Computed values

Crystal; Space group; Functional; Result
monoclinic BiIn3Li; No. 8; r2SCAN+rVV10, for the best-conducting or the mean polarisation; lowest plasmon energy ħω_p (highest-conductivity or averaged polarization) 11.18 eV
TbCrC2; Pnma; r2SCAN; "crystal density 8.05 g cm⁻³; energy above the convex hull of competing phases 150 meV/atom; electronic density of states at the Fermi level N(E_F) 0.32 per eV per atom"